DFT results

crystal & space group & case & theory & result & lab value \\
\hline
FePtV$_6$ & No. 200 & - & DFT (PBEsol) & volume 13 Å³ per atom & - \\
Bi2InGaO6 & P-6m2 & - & DFT (PBE) & volume 15 Å³ per atom & - \\
MoN$_2$Ta & No. 164 & -0.8% biaxial strain in the (10-10) plane & DFT (PBE) & volume 10 Å³ per atom & - \\
AlN$_3$ScY & No. 156 & +1.2% uniaxial strain along [1-100] & GW (G0W0@LDA) & calculated smallest direct gap 2.375 eV & - \\
Si2GeO6 & C2 & +1.2% biaxial strain in the (001) plane & DFT (PBEsol) & longest distance from Ge to its first shell of neighbours 1.760 Å; strain normal to the (001) plane -0.449 % & - \\
Ni4TbSi & Cmmm & -0.5% biaxial strain in the (001) plane & DFT (PBE) & volume 14 Å³ per atom & - \\
LaI2 & - & sheet, +3.2% biaxial strain in its plane & MACE-MPA-0 (machine-learned potential) & energy relative to the unstrained cell 18.37 meV/atom; mean in-plane stress, positive in tension 1.661 N/m & - \\
GeLiMg$_2$ & No. 225 & on the lattice of LiAg2Ge & DFT (PBE) & density of states within about 0.2 eV of the Fermi level 0.442 states/eV per atom; mean Fermi velocity 7.915 10⁵ m/s; Drude plasma energy (mean over directions) 6.834 eV; resistivity times mean free path, ρλ (mean over directions) 8.774 10⁻¹⁶ Ω m² & - \\
CdTe & - & - & TPSS & calculated smallest direct gap 0.815 eV & band gap 1.44 eV (298 K) \\
SSeTeZn$_3$ & No. 156 & +1.5% biaxial strain in the (11-20) plane & r2SCAN meta-GGA & calculated band gap 0.6 eV & - \\
NiBr2 & - & sheet, on the lattice of NiCl2 & DFT-LDA & lowest optical phonon at the zone centre (negative if imaginary) 116.0 cm⁻¹ & - \\
O$_{14}$Pb$_3$Sb$_2$WZn$_3$ & No. 150 & - & DFT (PBE) & formation energy -1.4 eV per atom & - \\